DFT results

formula; space group; theory; result
CaSb4O9; P2/c, monoclinic; HSE06; mean atomic volume 13.8 Å^3/atom
gadolinium gold telluride (GdAuTe2); C2/m, monoclinic; r2SCAN; bulk modulus B0 34 GPa
zinc beryllium oxide (Zn3BeO4); I-42m, tetragonal; full matrix elements in PBEsol, on HSE06's bands; mobility of electrons from a full-matrix-element calculation 240 cm²/(V s)
PbSi3Te4; Pm-3m, cubic; r²SCAN+rVV10; magnetic moment 0.00 μB per atom